Simulation summary

## NbTaMo7 (Fmm2)
r2SCAN results
D(E) averaged from about 0.4 eV below to about 0.4 eV above E_F: 0.497 states/eV per atom
alloy formation enthalpy from the I4/mmm parent compounds NbMo8 and NbTa8: -46.60 meV atom⁻¹

## MnZnSnO4 (Imma), substitutional Sb on the Sn site, substituted fraction x = 1/4
PBEsol results
D(E) averaged from about 0.4 eV below to about 0.4 eV above E_F: 0.219 states/eV per atom
net μ_spin per cell: 0.004 μ_B
largest single-site spin moment (m_max): 3.940 μ_B

## YCuAl (P31m)
TM results
D(E) averaged from about 0.4 eV below to about 0.4 eV above E_F: 0.579 states/eV per atom

## Pb2Se5 (P1)
PBEsol results
D(E) averaged from about 0.4 eV below to about 0.4 eV above E_F: 0.292 states/eV per atom

## SrMg2Zn2Ge2 (R-3m)
HSE12s results
D(E) averaged from about 0.4 eV below to about 0.4 eV above E_F: 0.176 states/eV per atom

## Ag2Cu3In (P3m1), neutral missing Cu atom (site 3 of 6), periodic cell with 48 atoms
SG4 results
D(E) averaged from about 0.4 eV below to about 0.4 eV above E_F: 0.325 states/eV per atom

## TaNb3Ru (Cm)
r2SCAN results
D(E) averaged from about 0.4 eV below to about 0.4 eV above E_F: 0.650 states/eV per atom
alloy formation enthalpy from the R-3m parent compounds Nb4Ru and Ta4Ru: 16.99 meV atom⁻¹

## HfNbNiSi2 (C2/m), substitutional Mn on the Ni site, substituted fraction x = 1/6
r2SCAN+SOC results
D(E) averaged from about 0.4 eV below to about 0.4 eV above E_F: 0.485 states/eV per atom

## TaSe3 (P2_1/m), substitutional Pd on the Ta site (site 2 of 2), substituted fraction x = 1/8
rVV10 results
D(E) averaged from about 0.4 eV below to about 0.4 eV above E_F: 0.295 states/eV per atom

## PdHgRh2O6 (Cmmm)
PBEsol results
D(E) averaged from about 0.4 eV below to about 0.4 eV above E_F: 0.635 states/eV per atom

## YRh4Ga6 (P-6m2)
SCAN+rVV10 results
D(E) averaged from about 0.4 eV below to about 0.4 eV above E_F: 0.376 states/eV per atom

## MgLaRh4 (F-43m), neutral missing La atom, periodic cell with 24 atoms
HSE06 results
D(E) averaged from about 0.4 eV below to about 0.4 eV above E_F: 0.662 states/eV per atom

## D019 WIr3 (P6_3/mmc), substitutional Ni on the Ir site, substituted fraction x = 1/18
SOGGA results
D(E) averaged from about 0.4 eV below to about 0.4 eV above E_F: 0.596 states/eV per atom

## Ti3Co4Zn (R-3m), substitutional Mn on the Ti site (14-fold site), substituted fraction x = 1/12
PBEsol results
D(E) averaged from about 0.4 eV below to about 0.4 eV above E_F: 0.660 states/eV per atom
spin polarization ratio near the Fermi energy: 28.30 %
net μ_spin per cell: 10.66 μ_B
largest single-site spin moment (m_max): 3.025 μ_B

## Pd8Zn2Se (P4/mmm), Br substituting for Se, 1 in 4
MS-PBEl results
D(E) averaged from about 0.4 eV below to about 0.4 eV above E_F: 0.662 states/eV per atom

## CaLaAuCu (F-43m), neutral Au vacancy, 32-atom cell
HSE03 results
D(E) averaged from about 0.4 eV below to about 0.4 eV above E_F: 0.611 states/eV per atom

## Li2AlPt3Pd6 (C2/m)
WC results
D(E) averaged from about 0.4 eV below to about 0.4 eV above E_F: 0.776 states/eV per atom

## Ni2CuAl3 (P2_1/m)
WC results
D(E) averaged from about 0.4 eV below to about 0.4 eV above E_F: 0.293 states/eV per atom

## CrIr (P-6m2), substitutional Pd on the Ir site, substituted fraction x = 1/18
PBEsol results
D(E) averaged from about 0.4 eV below to about 0.4 eV above E_F: 0.940 states/eV per atom

## Ag7Cu (P4/mmm), neutral missing Ag atom (site 2 of 4), periodic cell with 32 atoms
SG4 results
D(E) averaged from about 0.4 eV below to about 0.4 eV above E_F: 0.287 states/eV per atom

## Ca2Zn7Ga (P-4m2), substitutional Au on the Zn site (site 2 of 5), 7.14% Au doping
r2SCAN+SOC results
D(E) averaged from about 0.4 eV below to about 0.4 eV above E_F: 0.390 states/eV per atom

## Rh2CuAl (P4/mmm)
r2SCAN results
D(E) averaged from about 0.4 eV below to about 0.4 eV above E_F: 0.808 states/eV per atom

## NiAg3Al (Cm)
r2SCAN results
D(E) averaged from about 0.4 eV below to about 0.4 eV above E_F: 0.660 states/eV per atom

## Ag2CuSiS4 (I-4), neutral Cu-on-Si antisite defect, periodic cell with 32 atoms
HSE06 results
remark: doubtful: the average over energy may be far from the value at the Fermi level itself, and can even change the other way
D(E) averaged from about 0.4 eV below to about 0.4 eV above E_F: 0.470 states/eV per atom